At the RPBE//r2SCAN+rVV10 level, the reaction O-H* + WCl6 → O-WCl5* + HCl (first ligand exchange) on hydroxylated α-Al2O3(0001), with 15.3 bridging OH per nm² (1.37 nm² cell) (remark: r2SCAN+rVV10 missed its lab check on barriers; a higher saddle may lie on the way; other bonds change too; the saddle covers only a later part of the step) shows an overall Ea (max. rise from any state to a later state, incl. desorption) of 0.88 eV. At the r2SCAN+rVV10 on rescaled rev-vdW-DF2 geometries level, diffusion of subsurface N toward the stepped Mo(321) surface (6 N adatoms per cell (10.8 nm⁻²), the most weakly bound one resurfacing from its preferred site at most 2.15 Å deep to its preferred surface site while the rest remain adsorbed) (remark: not checked against measurements; metastable, as a structure with another adatom moved lies lower; a whole plane shifted sideways, so it may depend on the slab's size) shows an energy barrier for the entire pathway, neglecting zero-point vibrational energy of 1.47 eV. According to BEEF-vdW on rescaled rev-vdW-DF2 geometries, sulfur ingress at the stepped (211) face of rhodium (S at 1.4 at./nm², from its strongest binding site on the surface to its strongest within 2.15 Å below it) (remark: not checked against measurements; the saddle leads to a state with a displaced host atom) has an energy barrier for the entire pathway, neglecting zero-point vibrational energy of 2.63 eV. At the BEEF-vdW on rescaled rev-vdW-DF2 geometries level, F ingress at the Si-terminated (110) face of Mo3Si (7 F adatoms per cell (10.3 per nm²), the least tightly bound one going from its lowest-energy absorbed state up to 2.15 Å deep to the lowest-energy one 2.15–4.3 Å deep, the rest staying on the surface) (remark: not checked against measurements) shows an energy barrier for the entire pathway, neglecting zero-point vibrational energy of 0.03 eV. At the rev-vdW-DF2//r2SCAN+rVV10 level, the etch step (*O)2Si(OH)2 + H2O(g) + H2O(g) → (*O)Si(OH)3 + *OH + H2O(g) (H2O breaking the Si-O back bond, with a second H2O as the proton's relay; once the site has reacted with 1 H2O) on α-cristobalite SiO2(101) surface with 4.9 NH2 groups per nm² (A_cell = 1.63 nm²) (remark: r2SCAN+rVV10 missed its lab check on barriers; a better way to the gas may need less; a higher saddle may lie on the way; a lower path may exist; the surface is metastable, as it has a lower form) shows an overall Ea (max. rise from any state to a later one, incl. desorption) of 1.22 eV. According to rev-vdW-DF2, H migration (outward) at Al3Ti(110) (Al termination) (7 H adatoms per cell (10.0 nm⁻²), the most weakly bound one resurfacing from its preferred site at most 2.15 Å deep to its preferred surface site while the rest remain adsorbed) (remark: not checked against measurements) has an energy barrier for the entire pathway, neglecting zero-point vibrational energy of 0.11 eV, a zero-point energy correction to the barrier of 0 eV and a frequency factor at 300 °C of 9e+12 s⁻¹. At the HSE06-D3(BJ)//r2SCAN+rVV10 level, the reaction OH* + AcOH → OAc* + H2O (surface group's replacement) on hydroxylated (0001) surface of wurtzite-type ZnO, bearing 5.6 bridging OH groups per square nanometre (in-plane supercell area 1.08 nm²) (remark: not checked against measurements; no saddle was found; the polar slab has an unscreened field; the product isn't quite the equation's) shows an effective energy barrier including the desorption step (largest climb from any state to any later state) of 1.16 eV. At the r2SCAN+rVV10 level, the etch step *Ga + *PH2 + HBr(g) → *Ga-Br + PH3(g) (HBr turning PH2 into PH3; once the site has reacted with 2 HBr) on clean GaP(110) (1.25 nm² slab cell) (remark: not checked against measurements; a better way to the gas may need less; a higher saddle may lie on the way; the saddle covers only a later part of the step) shows an overall activation barrier including product desorption (maximum energy increase from any state to a subsequent one) of 1.08 eV.